Formula, Space group, System, Method, Remark, Result
gas-phase ion-pair formation e⁻ + Se(OH)(OtBu) → Se(OH)⁻ + OtBu⁺ (rearranged) + e⁻, -, -, ωB97M-V//ωB97X-D3(BJ), not checked against measurements, "E_th (thermochemical, 0 K) 6.58 eV"
orthorhombic Hf0.5Zr0.5O2(100) slab supported on non-crystalline Al2O3, -, "O vacancy (charge +2; at the interface; nearest its centre are O at 1.2 Å, O at 2.2 Å and Hf at 2.2 Å) in a stack", PBEsol on HSE06 geometries, atoms' shifts narrowly missed their lab check; one small model of the interface; the alloy is an ordered stand-in, "initial-state shift in the 1s binding energy of one oxygen atom caused by the defect centered 3.2 Å away 0.21 eV; initial-state shift in the 1s binding energy of one oxygen atom caused by the defect centered 3.3 Å away 0.36 eV; defect-induced chemical shift of the oxygen 1s binding energy (initial state, one atom, 3rd highest value among 3 environments at 3.5 Å from the defect centre) 0.17 eV; initial-state ΔBE(O 1s) due to the defect (single atom, 2nd highest ΔBE of 3 site types 3.5 Å from defect center) 0.40 eV; defect-induced O 1s core-level binding energy shift (initial-state approximation, single atom at 3.5 Å from the defect centre, highest-valued of 3 groups there) 0.46 eV"
the reaction Si2Cl6* → 2 SiCl3* on Si-terminated CoSi2(111) precovered with 2.7 Me-amd per nm², -, "1.49 nm² cell, Me-amd: N,N'-dimethylacetamidinate", rev-vdW-DF2, "the layer has a lower arrangement that the search missed; the barrier may be too low, as DFT didn't follow the whole path", silicon–silicon distance in the transition structure (bond being broken) 3.69 angstrom; modulus of the imaginary harmonic frequency of the transition structure on a rigid slab 23 1/cm; net adsorbate charge at the transition state from Bader analysis -1.20 e; ZPE(TS) − ZPE(reactant state) -0.08 eV
bare Ni(111) substrate, -, "ordered monolayer of the amine C8H19N (R-NH2 → RNH2*, R = octyl), packing density 5.5 molecules/nm², 2 per supercell", BEEF-vdW on rev-vdW-DF2 geometries, this kind of calculation missed its lab check; such changes were mostly too negative; not every molecule is bonded to the surface, ΔΦ -2.10 eV
"Fe_2 on bare Ge(100)-p(2×2) featuring buckled surface dimers, no passivation", -, "lowest-energy configuration found, surface reaction allowed", PBEsol, "the same calculation in r2SCAN+rVV10 missed its lab check; an atom lies within the surface; it reacts with the surface, and a lower structure may well be missing", E_form per atom (vs. bulk metal) 1.00 eV; energy released per atom on forming the adsorbed cluster from free gas-phase atoms (positive if exothermic) 4.66 eV
B on Si's site near the interface of SiO2 on Si0.75Ge0.25(001) strained to Si, -, 3.5 Å from interface 1 on the Si0.75Ge0.25 side, HSE06, one site in one model; shallow levels aren't counted, sole stable charge state within the Si0.75Ge0.25 band gap -1 e
dissociation step *Pt(CH3)(CO)2 → *Pt(CH3)(CO) + *CO on the (111) facet of Pt, -, -, rev-vdW-DF2, this method puts whole depositions too far uphill; a ligand is bound by another atom than usual, reaction energy for separately adsorbed reactants and products -0.32 eV
"fluorinated monoclinic HfO2(-111), with 18.3 F per nm², after adding 6.1 HF per nm²", -, "one impact of a neutral 50 eV Ar atom, incident normal to the surface, aimed at a point 0.1 Å from the highest Hf atom, on a line 1.11 Å from F 1.6 Å above the top and 1.72 Å from F 1.2 Å above the top, slab at 0 K, depths below the host's highest atom, with negative values above it", r2SCAN molecular dynamics, "the total energy wasn't well conserved; one trajectory, not a mean", rise in potential energy 27.4 fs into the simulation 24.15 eV; rise in potential energy 37.3 fs into the simulation 11.29 eV; rise in potential energy 46 fs into the simulation 11.67 eV; rise in potential energy 54.6 fs into the simulation 10.54 eV; rise in potential energy 62.9 fs into the simulation 11.54 eV; rise in potential energy 103.2 fs into the simulation 18.69 eV
bare Cu(111), -, "surface Cu atom (bonded to 9 Cu, and to N of the adsorbate; 0.1 Å above the adsorbate-free surface's top heavy atom) beside intact adsorbed SiH3(NEt2), coverage 1.14 per nm²", r2SCAN on r2SCAN+rVV10 geometries, -, ground-state QTAIM charge of Cu 0.13 e; Bader charge of Cu with the core hole (hole charge included) 0.63 e
TiAl3, I4/mmm, "Cd on Al's site, the lowest of the inequivalent sites, rich limits set by the pure elements or spontaneous vacancies, ignoring other compounds", optB86b-vdW on r2SCAN geometries, not checked against measurements, "Cd impurity formation energy in the Ti-rich limit, referenced to bulk Cd 0.53 eV; Cd impurity formation energy in the Al-rich limit, referenced to bulk Cd 1.07 eV"
gaseous Sn(OMe)4, -, name: tetramethoxotin, G0W0@ωB97X-D3(BJ)//ωB97X-D3(BJ), -, "negative of the energy of occupied level 1 relative to vacuum, counted from the highest, degenerate levels grouped 10.7 eV"
TiCl3 on the mixed silicon/titanium-terminated Ti5Si3 (0001) surface, -, -, RPBE//rev-vdW-DF2, the same calculation in rev-vdW-DF2 missed its lab check; the program warned about an electronic state, "binding energy to the surface (negative if bound) -2.93 eV; formation energy (reference species: Ti(s), HCl(g), H2(g)) -5.76 eV"